Calculated properties

At the HSE06 level, Sb2Te2S in P-3m1 shows a theoretical electronic band gap of 0.51 eV.